Computed values

Task: estimate the PBEsol ΔSCF on r2SCAN+rVV10 geometries result for a surface Ru atom (bonded to 9 Ru, and to Cl of the adsorbate; level with the adsorbate-free surface's top heavy atom; one of 2 alike) beside intact adsorbed SiMeCl3 on clean Ru(0001) surface (coverage 0.99 per nm²) (remark: its lab check passed, but had no case like this; at best metastable, as a reacted form is lower).
Answer: EB(Ru 3d5/2) (EF = 0, calibrated to one experimental line) 279.73 eV and Ru 3d5/2 core-level shift with respect to the substrate line -0.26 eV

Task: estimate the HSE06 ΔSCF on r2SCAN+rVV10 geometries result for a Ru atom (in a molecule with no bond to the surface; bonded to 10 C) of intact adsorbed (2,4-dimethylpentadienyl)(ethylcyclopentadienyl)ruthenium on am-Al2O3 with a surface OH concentration of 7.2 per nm² (coverage 0.90 per nm²) (remark: its lab check passed, but had no case like this; one small patch, and a learned potential made the glass; the surface is metastable, as it has a lower form; its calibration, in a metal, may not carry over; less sure for a transition metal in a compound).
Answer: binding energy Eb of the ruthenium 3d5/2 level with respect to the vacuum level of the surface without adsorbates (calibrated to one measured line) 285.43 eV